Formula; Case; Method; Remark; Result
silicon-I; C on a lattice site complexed with the C interstitial (C_{Si}–Cᵢ), charge -1, spin 1/2, about C2v symmetry, nucleus: Si with 4 Si at 2.34 to 2.36 Å, 3.43 Å from the atom with the most spin, mean of 4 alike; r²SCAN on HSE06 geometries; -; ∫(ρ↑ − ρ↓) dV over the atom's Voronoi cell 0.027 electrons
exchange reaction Ir(CH₂CHCH₂)(CO)₃(g) + SiH₂Cl₂(g) → IrCl(CO)₃(g) + SiH₂ClCH₂CHCH₂(g); -; r²SCAN-D4//ωB97X-D3(BJ); not checked against measurements; reaction enthalpy ΔH_r (298 K) 35.1 kJ mol⁻¹
single In atom on freestanding pristine monolayer 1T-PtSe₂; -; RPBE on r²SCAN+rVV10 geometries; not checked against measurements; through-plane migration barrier across the sheet from the deepest site 1.99 eV
amorphous InGaZnO₄ (a-InGaZnO₄); "Ga atom (bonded to 4 O; 3.46 Å from the defect) at an O vacancy holding one H (charge +1; as H on metal; the missing O was bonded to 1 Ga and 2 Zn; nearest metals Zn at 1.8 Å, Zn at 2.6 Å, Ga at 3.5 Å, Zn at 3.6 Å and Zn at 3.6 Å)"; HSE06 on r²SCAN geometries; "such values missed their lab check; a learned potential made the glass; includes a lasting rearrangement of the glass"; gallium-71 quadrupolar coupling C_Q 8.4 MHz
gaseous WH6; name: tungsten hexahydride; ωB97M-V without VV10//ωB97X-D3(BJ); -; magnitude of the dipole moment 1.69 D
S in place of one Si atom 1.4 Å below the Si-terminated NiSi2(111) surface; -; r²SCAN+rVV10 on rescaled rev-vdW-DF2 geometries; "the same calculation in rev-vdW-DF2 missed its lab check on pure metals; metastable, as the impurity lies lower away from the site"; "substitutional formation energy E_f (μ_S from gaseous H₂S minus H₂, μ_Si from bulk solid Si) 1.74 eV; energy of the impurity at this site relative to the same kind of site 4.6 Å deep (negative means more stable here) 0.17 eV"
gas-phase dissociative electron attachment e⁻ + Ir(Me-amd)(C2H4)2 → Ir(C2H4)2⁻ + Me-amd; Me-amd: N,N'-dimethylacetamidinato; ωB97M-V//ωB97X-D3(BJ); not checked against measurements; thermochemical threshold at 0 K 2.73 eV
hexagonal Laves phase CaMg₂; geometry optimized at the r²SCAN level; LAK + Boltzmann transport with a constant mean free path; not checked against measurements; "[ρ(B) − ρ(0)]/ρ(0) (orbital, B ⊥ J, mean of three axes, Bλ = 100 T nm) 6.1 %; [ρ(B) − ρ(0)]/ρ(0) (orbital, B ⊥ J, mean of three axes, Bλ = 1000 T nm) 120 %; orbital LMR at B × MFP = 100 T nm (mean of three axes) 2.4 %; orbital LMR at B × MFP = 1000 T nm (mean of three axes) 30 %"